Computed values

W solute at the Σ9 (221)[1-10] STGB in fcc Rh, areal solute density 1.15 atoms/nm²
functional: r2SCAN
remark: this method missed its lab check
energy change on moving the solute from its most stable bulk Rh site to the most stable segregation site (negative if bound): -0.17 eV